Calculated properties

BaLa3 (space group P4/mmm)
functional: r2SCAN+SOC
E_f: 0.08 eV per atom

ScAlNb2O8 (space group Cm), neutral interstitial niobium (Nb_{i}), 36 atoms/cell
functional: DFT-PBEsol
remark: doubtful: the moment doesn't fit the electron count, so bands are partly filled on this k-mesh
total magnetization of the cell: 0.845 Bohr magnetons
highest spin moment of any atom: 0.125 Bohr magnetons

Nb2FePd (space group P4/mmm), (110) surface plane, film thickness 6.0 Å
functional: DFT-r2SCAN
theoretical E_gap: 0.00 eV

MgTiFe4 (space group F-43m), manganese replacing magnesium (MnMg), 1-in-4 replacement
functional: DFT (LDA)
remark: doubtful: it includes the strain energy of another functional's geometry
substitutional energy: 0.51 eV

ordered Hf0.5Ti0.5C (space group R3m), boron replacing carbon (BC) (site 7 of 8), B doping level: 12.5%
functional: vdW-DF3-opt2
N(E) within ~0.4 eV of EF: 0.178 states/eV per atom

Mo3Cr (space group P4/mmm), niobium replacing molybdenum (NbMo) (14-fold site), 1-in-24 replacement
functional: PET-OMat-S (machine-learned potential)
substitutional energy: -0.24 eV

Si3Ge2Sn (space group I-4m2), arsenic replacing tin (AsSn), As doping level: 11.1%
functional: DFT-r2SCAN
unit-cell parameter a: 4.011 Å
lattice parameter c: 17.13 Å
avg. dopant–NN distance (4 neighbors): 2.514 Å
relative change in volume per atom: -0.642 %

CuAlSSe (space group I212121), tin replacing aluminum (SnAl), 1-in-8 replacement
functional: DFT-HSE06
remark: doubtful: it includes the strain energy of another functional's geometry
substitutional energy: 2.96 eV

NdRh2P2 (space group P4/nmm)
functional: PET-OMat-S (machine-learned potential)
E_f: -1.12 eV per atom

Pt2PdNi3 (space group P3m1), (11-20) surface plane, film thickness 6.7 Å
functional: DFT-PBEsol
⟨dNN⟩: 2.449 Å
slab thickness between the outermost nuclei: 5.305 Å
min. internuclear distance: 2.324 Å

MgNiO2 (space group Pmmm), manganese replacing nickel (MnNi), 1-in-8 replacement
functional: SOGGA11
remark: doubtful: it includes the strain energy of another functional's geometry
substitutional energy: -1.43 eV

FrRb2Br3 (space group P-3m1)
functional: DFT-HSE06
theoretical largest Eg near the Fermi energy: 5.194 eV
theoretical energy separation between the highest filled and lowest empty states: 5.194 eV

Cu5SnAs (space group P4/mmm), germanium replacing arsenic (GeAs), 1-in-4 replacement
functional: DFT (LDA)
N(E) within ~0.4 eV of EF: 0.286 states/eV per atom

niobium nitride (NbN) (space group I41md), (110) surface plane, film thickness 5.1 Å
functional: DFT (LDA)
remark: doubtful: it includes the strain energy of another functional's geometry
specific surface energy: 3.39 J/m2

fluorite-type barium fluoride, (110) surface plane, film thickness 4.3 Å
functional: DFT-PBEsol
EA: 0.92 eV

silver aluminum telluride (AgAlTe2) (space group I-42d), chromium replacing silver (CrAg), 1-in-8 replacement
functional: DFT-r2SCAN
total magnetization of the cell: 5 Bohr magnetons
highest spin moment of any atom: 4.238 Bohr magnetons

HfPt2Au, (110)-oriented film, ~12 Å thick, outermost Au replaced by Ag
functional: DFT-r2SCAN
N(E) within ~0.2 eV of EF: 0.339 states/eV per atom

Pt6Ga8Si (space group R-3), (10-11) surface, 11.7 Å film
functional: MS0
remark: doubtful: it includes the strain energy of another functional's geometry
specific surface energy: 1.41 J/m2

Ca4AuZn (space group P4/mmm)
functional: r2SCAN+D3(BJ)-ATM
cell volume per atom: 29.3 Å³/atom

disodium cyanamide (Na2CN2) (space group C2/m), (010) surface plane, film thickness 14.8 Å
functional: HISS
ionisation energy: 5.47 eV

Sc4ZrZn (space group P4/mmm)
functional: DFT-PBEsol
E_f: -0.11 eV per atom

Y4CSe2 (space group Cmmm)
functional: DFT-PBEsol
cell volume per atom: 24.1 Å³/atom

Ru3RhPt2 (space group P3m1)
functional: r2SCAN+D3(BJ)
N(E) within ~0.4 eV of EF: 1.006 states/eV per atom

CoPd3 (space group P4/mmm)
functional: DFT-PBEsol
unit-cell parameter a: 2.695 Å
lattice parameter c: 7.516 Å